DFT results

compound, system, method, remark, energy relative to Ab Ba stacking [meV per unit cell], interlayer separation measured between the facing planes of atoms [angstrom]
an antiparallel bilayer of boron phosphide in Ab Ac stacking, "sites lettered from the bottom, anions in capitals", rev-vdW-DF2, not checked against measurements, -11.72, 3.847